First-principles data

In3Al2P3Sb2 (Imm2) by PET-OMat-S (machine-learned potential) -> bulk modulus B 54 GPa
AlZn₂Y (Cmcm) by PET-OMAD-S (machine-learned potential) -> bulk modulus B 77 GPa